Q: What does PBEsol on HSE06 geometries give for the (Li_Mg–N_O) defect complex in magnesium oxide (charge +3, spin 1/2, about Cs symmetry, nucleus: Mg with 5 O at 1.95 to 2.14 Å and 1 N at 2.34 Å, 2.34 Å from the atom with the most spin, mean of 2 alike)?
A: The ²⁵Mg quadrupolar coupling constant CQ is 6.47 MHz and the site spin magnetisation (Voronoi-cell integration) is 0.007 electrons.